Q: What does PBEsol give for Li2Sc2SiS6 [Cc]?
A: The lowest zone-center optical phonon frequency (negative if imaginary) is 60.16 cm^-1, the ε_∞ (isotropic average) is 5.377 and the static refractive index n(0) averaged over directions is 2.319.